DFT results

crystal  system  functional  mean lattice thermal conductivity at 300 K by the Boltzmann equation in PBEsol [W/(m K)]  lattice thermal conductivity in its worst direction at 300 K by the Boltzmann equation in PBEsol [W/(m K)]  ratio of the best direction's lattice thermal conductivity to the worst's at 300 K by the Boltzmann equation in PBEsol  mean width of the phonons, as a share of their frequency, at 300 K by the Boltzmann equation in PBEsol [%]  share of the lattice thermal conductivity that is tunnelling between modes at 300 K by the Boltzmann equation in PBEsol [%]  mean lattice thermal conductivity in grains of 20 nm at 300 K by the Boltzmann equation in PBEsol [W/(m K)]  experimental value
zincblende AlN  temperature: 300, grain: 20  Boltzmann equation in PBEsol  288.81  288.81  1.00  0.19  0.52  38.14  AlN (P63mc): thermal conductivity 260 W/(m K) (ceramic, >99.8% purity)